Computed values

rev-vdW-DF2 predicts that the band of the O-H stretch of hydrogen-bonded OH bonded to Si (one mode per cell) at the reacting site after the step O-H* + Hf(MeCp)2Me(OMe) → O-Hf(MeCp)Me(OMe)* + MeCpH on low-cristobalite SiO2(101) (single-silanol coverage: 4.9 nm⁻²) (cell area 1.6 nm²) (remark: not checked against measurements; the product may have lower forms) has an out-of-plane IR intensity per cell of 300 km/mol.